Computed values

a dielectric-dependent hybrid + spin-orbit coupling gives the YInO₃/LaGa₀.₇₅Sc₀.₂₅O₃ interface, pseudomorphic on YInO₃(001) a valence band offset (first layer relative to the second layer) of 0.136 eV, a calculated band gap Eg of the first layer of 4.797 eV and a calculated band gap Eg of the second layer of 6.259 eV. HSE06 + spin-orbit coupling gives Al0.1875Ga0.8125N/AlN on Al0.3125Ga0.6875N(0001) (remark: this method failed a lab check: barrier for holes) a valence band offset (first layer relative to the second layer) of 0.469 eV.